First-principles data

Crystal  Case  Method  Resistivity times mean free path, ρλ (in the basal plane) [10⁻¹⁶ Ω m²]  Resistivity times mean free path, ρλ (along c) [10⁻¹⁶ Ω m²]
anti-NiAs-type NbN  under 5 GPa  DFT (PBE)  25.06  16.75